TaNbW12 in Cmmm; r2SCAN (remark: doubtful: it includes the strain energy of another functional's geometry); ΔE_mix vs. I4/mmm TaW6 and I4/mmm NbW6: 0.210 meV atom⁻¹